DFT results

compound; space group; system; functional; remark; substitutional energy [eV]
nickel aluminum germanide NiAlGe; F-43m, #216; Pd_{Ni}, substituted fraction x = 1/8; MS-B86bl; doubtful: it includes the strain energy of another functional's geometry; -0.16
LaCu4Ga; F-43m; Au substituting for Cu, 1 in 16; MACE-MPA-0 (machine-learned potential); -; -0.51